{"compound": "alpha-yttrium sulfide fluoride", "space_group": "P4/nmm, #129", "system": "Te_S, 1/8 substitution", "method": "PBE0", "calculated width of the largest electronic gap close to EF [eV]": 2.630, "calculated gap between the highest occupied and lowest unoccupied levels [eV]": 2.630}
{"compound": "PdAu4In", "system": "(100) film, about 9 Å thick (on the ordered crystal's own axes), with Ag for the outermost Au", "method": "r2SCAN meta-GGA", "remark": "doubtful", "near-Fermi-level density of states (DOS, window half-width ≈ 0.2 eV) [states/eV per atom]": 0.457}
{"compound": "Zr2VAl3", "space_group": "R-3m", "system": "neutral Zr-on-V antisite, 24-atom cell", "method": "DFT-LDA", "near-Fermi-level density of states (DOS, window half-width ≈ 0.4 eV) [states/eV per atom]": 0.851}
{"compound": "Fe2RuSn3", "space_group": "Imma, #74", "method": "DFT (PBEsol)", "calculated band gap [eV]": 0.00}
{"compound": "Hf2PSeS", "space_group": "P1, #1", "method": "OFR2", "remark": "doubtful: it includes the strain energy of another functional's geometry", "enthalpy of mixing ΔH_mix from the R-3m end members Hf2PSe2 and Hf2PS2 [meV atom⁻¹]": 0.503}
{"compound": "Nb2Pd", "space_group": "Fmmm", "system": "(100) surface, 5.4 Å film", "method": "HISS+SOC", "calculated band gap [eV]": 0.00}
{"compound": "In6N5As", "space_group": "P3m1, #156", "system": "neutral Va_N (site 3 of 5), 36-atom supercell, referenced to the pure elements", "method": "DFT (PBEsol)", "formation energy [eV]": 1.66}
{"compound": "La2Ni2GeAs", "space_group": "P-6m2, #187", "system": "Ca_La, 1/8 substitution", "method": "DFT (PBEsol)", "near-Fermi-level density of states (DOS, window half-width ≈ 0.4 eV) [states/eV per atom]": 0.716}